First-principles data

[revTPSS] BaSrF4 in R-3m, (11-20) surface, 8.6 Å film (remark: doubtful: it includes the strain energy of another functional's geometry): surface energy = 0.4 J/m²
[PBE] orthorhombic NbTiSi4(010) in Amm2, slab thickness = 3.5 Å (remark: doubtful: it includes the strain energy of another functional's geometry): surface energy = 2.0 J/m²
[PET-OMAD-S (machine-learned potential)] trigonal Pb3Ge2Si(11-20) in P3m1, slab thickness = 6.8 Å: surface energy = 0.5 J/m²
[r2SCAN] orthorhombic MoNb2Si6(001) in C222, slab thickness = 6.5 Å: surface energy = 2.3 J/m²
[PBE] cubic SrF2 in Fm-3m, (110) surface, 10.2 Å film (remark: doubtful: it includes the strain energy of another functional's geometry): surface energy = 0.5 J/m²; vs lab value: SrF2 (fluorite, Fm-3m): surface energy 0.356 J/m² (controlled cleavage)
[MACE-MPA-0 (machine-learned potential)] rhombohedral TaSiC2(11-20) in R3m, slab thickness = 6.4 Å: surface energy = 1.7 J/m²
[PBEsol] C54 TiGe2(001), slab thickness = 10.9 Å: surface energy = 1.8 J/m²
[MACE-MPA-0 (machine-learned potential)] LiPS3 in C2/m, (110) surface, 16.9 Å film: surface energy = 0.0 J/m²